compound  symmetry  system  method  remark  CBM depth below vacuum [eV]  experiment
HfZrO4  Pmmn  (100) surface, d_slab = 7.1 Å  HSE06@PBE  -  1.59  -
fluorite-type PbF2  -  (111) surface, d_slab = 3.4 Å  DFT-LDA  -  3.59  -
corundum-type In2O3  -  (0001) surface, d_slab = 4.8 Å  DFT (PBE)  -  4.30  In2O3 (Ia-3): electron affinity 4.5 eV
Mg3H2Cl4  -  (100)-oriented film, around 7 Å in thickness, indices relative to the ordered structure's axes, outermost Cl exchanged for I  DFT (PBE)  -  3.14  -
CdPbSSe  R3m  (11-20) surface, d_slab = 8.1 Å  DFT (PBE)  -  3.41  -
SiGe5C6  P31m  (10-10) surface, d_slab = 9.5 Å  rVV10  -  4.24  -
SrZn2Sb2  P-3m1  (11-20) surface, d_slab = 6.8 Å  DFT (PBE)  -  3.24  -
orthorhombic InS  -  (001) surface, d_slab = 7.9 Å  DFT (PBEsol)  -  4.31  -
monoclinic HfO2  P21/c  (001) surface, 5.3 Å film  DFT (r2SCAN)  -  2.62  HfO2 (phase not stated): electron affinity 2.5 eV
GeSiN2O  P2_1  (100) surface, d_slab = 9.6 Å  DFT (PBEsol)  -  3.99  -
SnCSi  P3m1  (11-20) surface, d_slab = 7.3 Å  hybrid DFT (HSE06)  doubtful: the step to a band edge, which was taken from another method's bands, may not hold here  4.35  -
SnGeBi4Te8  C2/m  sheet, 1 layer  DFT-LDA  -  4.56  -
HfPtS2Se2  Pm  2D sheet, 2L  HSE06@PBE  doubtful  5.38  -
MoSSe  P-3m1  2D sheet, 1 monolayer  PBE+D3(BJ)  doubtful  4.30  -
2H-SiC  P63mc  (10-10) surface, 16.0 Å film, hydrogen-capped  SCAN  -  2.23  -
AgCuS  Cmcm  (100) surface, d_slab = 5.9 Å  DFT (PBE)  -  3.71  -
gray As  R-3m  sheet, 1 layer  r²SCAN+D3(BJ)  -  3.73  -
2H-SnS2  -  2D sheet, 2L  optB88-vdW  -  5.39  SnS2 (P-3m1): electron affinity 4.2 eV
PbMgSeTe  R3m  (11-20) surface, d_slab = 4.3 Å  DFT (PBE)  -  3.28  -
TiNbO4  P-421m  (100) surface, 9.4 Å film  DFT (PBE)  -  4.41  -
InBP2  R3m  (11-20) surface, d_slab = 3.6 Å  DFT-LDA  -  4.42  -
α-quartz SiO2  P3221  (0001) surface, 7.3 Å film  r²SCAN+D3(BJ)  -  4.45  SiO2 (phase not stated): electron affinity 0.9 eV
GeAsSe  -  neutral Ge-on-As antisite in a sheet, 24-atom cell  DFT (PBE)  -  4.87  -
Ga2TeSe  R3m  2D sheet, 1 monolayer  PBEsol+D3(BJ)+SOC  doubtful  4.24  -
P2S3  P-1  2D sheet, 1 monolayer  PBE+D3(BJ)  -  3.42  -
Ca2VN3  C2/c  (001) surface, 5.7 Å film  DFT (PBEsol)  -  2.76  -
2H-WSSe  -  2D sheet, 2L  rev-vdW-DF2  doubtful  4.87  -
baddeleyite-type TaNO  -  (001) surface, d_slab = 7.7 Å  DFT (PBE)  -  4.96  -
NbWReS6  Cm  2D sheet, 1 monolayer  DFT-LDA  -  4.57  -
2H-CuGaO2  P63/mmc  (11-20) surface, 7.6 Å film  DFT (PBE)  -  4.23  -
GaAlAsSb  P3m1  (11-20) surface, d_slab = 4.2 Å  DFT (PBEsol)  -  3.87  -
ScInO3  R-3  (0001) surface, d_slab = 4.7 Å  r²SCAN+rVV10  -  2.94  -